- MgFePt2 (P4/mmm), +1% biaxial strain parallel to (001), zero out-of-plane strain: EAM (force field) (remark: doubtful: it relaxed to a cell whose proportions differ from the given one's by over 8%; without LO-TO splitting) highest zone-center phonon frequency 253 cm⁻¹
- IrO2 (P42/mnm): PBEsol (remark: without LO-TO splitting) highest zone-center phonon frequency 750 cm⁻¹ [measured: highest zone-centre phonon 752 cm⁻¹ (rutile, A1g, highest of Raman-active modes only, Raman scattering)]
- silver aluminium diselenide (P3m1): r2SCAN (remark: without LO-TO splitting) highest zone-center phonon frequency 363 cm⁻¹
- Sr2AgAs (R-3m): MACE-MPA-0 (machine-learned potential) (remark: without LO-TO splitting) highest zone-center phonon frequency 139 cm⁻¹
- Hg8S6SeTe (R3m): PET-OMat-S (machine-learned potential) (remark: without LO-TO splitting) highest zone-center phonon frequency 265 cm⁻¹
- YAsSe4 (P-1), at p = 0.5 GPa: rVV10 (remark: without LO-TO splitting) highest zone-center phonon frequency 278 cm⁻¹
- GaAl5P5Sb (P3m1): r2SCAN (remark: without LO-TO splitting) highest zone-center phonon frequency 473 cm⁻¹
- In2Te (R-3m): PBEsol (remark: without LO-TO splitting) highest zone-center phonon frequency 124 cm⁻¹